Computed values

MAX-phase InNZr2, (0001) biaxial strain, ε = +1.5% by HSE06 -> average DOS within approximately ±0.2 eV of the Fermi level 0.347 states/eV per atom, energy relative to the unstrained structure 6.056 meV/atom, average in-plane stress (σxx + σyy)/2 (tensile > 0) 3.845 GPa
Nb5Zn (P-62m), keeping the Zr5Zn lattice by rVV10 -> average DOS within approximately ±0.2 eV of the Fermi level 1.449 states/eV per atom
Ni3RhZn4 (P4/mmm) by PBEsol -> average DOS within approximately ±0.2 eV of the Fermi level 0.316 states/eV per atom, isotropic shear modulus μ (Hill approximation) 66.91 GPa, polycrystalline Young's modulus (Hill) 178.6 GPa, elastic constant C11 308.6 GPa, elastic constant C12 68.35 GPa, elastic constant C13 160.5 GPa
BaIS6Tl (P-6m2) by OFR2 (remark: doubtful) -> average DOS within approximately ±0.2 eV of the Fermi level 0.293 states/eV per atom